- hydroxylated α-cristobalite SiO2(101) (single silanols, 4.9 OH/nm²), gain peak (mostly the antisymmetric C-H stretch of CH3 bonded to O) in the infrared difference spectrum (after less before, reacting groups only, field normal to the surface, 20 cm-1 line width) of the step O-HfCl3* + MeOH → O-HfCl2(OMe)* + HCl (earlier: HfCl4 binds at O-H and loses Cl as HCl), 1.6 nm² surface cell: r2SCAN+rVV10 (remark: such values missed their lab check in r2SCAN+rVV10; the product may have lower forms) vibrational frequency in the harmonic approximation 3088 cm^-1
- HfO2 (space group Pca21), interstitial H next to interstitial H, charge -2, C1 symmetry, local vibrational mode: the highest of 6: HSE06 at r2SCAN's lattice vibrational wavenumber in the harmonic approximation using a cell with 96 sites and a single k point 1694 cm^-1
- Si(100)-(2×1)-H phase with all dimers doubly occupied as H–Si–Si–H, gain peak (mostly the antisymmetric deformation of CH3 bonded to O) in the infrared difference spectrum (after less before, reacting groups only, field normal to the surface, 20 cm-1 line width) of the step Si-H* + SiPh(OMe)3 → Si-SiPh(OMe)2* + MeOH, 1.2 nm² surface cell: r2SCAN+rVV10 (remark: the product may have lower forms) vibrational frequency in the harmonic approximation 1482 cm^-1
- β-Si3N4(0001) functionalized with NH2 at 6.0/nm² and NH at 6.0/nm², band of the symmetric C-H stretch of CH3 bonded to C (2 modes per cell) at the reacting site after the step Ru(dmbd)(CO)3 → Ru(dmbd)(CO)2* + CO (dmbd = 2,3-dimethylbutadiene), 1.5 nm² surface cell: rev-vdW-DF2 (remark: such values missed their lab check in r2SCAN+rVV10; the product may have lower forms) intensity-weighted band centre (harmonic) 2924 cm^-1
- a-InGaZnO4 (6.9 OH/nm²), band of the In-O stretch of OH bonded to Al and In (mixed with the bend of OH bonded to Al and In; the lower in wavenumber of 2 such; one mode per cell) at the reacting site before the step O-H* + O-AlMe2* → (O)2AlMe* + CH4 (earlier: AlMe3 monomer binds at O-H and loses Me as CH4), 1.2 nm² surface cell: DFT (PBEsol) (remark: such values missed their lab check in r2SCAN+rVV10; one small patch, and a learned potential made the glass; less sure, as it couples to atoms that were held) vibrational frequency in the harmonic approximation 356 cm^-1
- hydroxyl-covered (0001) face of alpha-Al2O3 with 15.3 bridged OH groups/nm², band of the torsion of CH3 bonded to Si (mixed with the skeletal bend at OH bonded to two Al; 3 modes per cell) at the reacting site before the step O-SiMe3* + ZnEt2 → O-ZnEt* + SiMe3Et (earlier: SiMe3(NMe2) binds at O-H and loses NMe2 as HNMe2), 1.4 nm² surface cell: DFT (PBEsol) (remark: such values missed their lab check in r2SCAN+rVV10; less sure, as it couples to atoms that were held) intensity-weighted band centre (harmonic) 318 cm^-1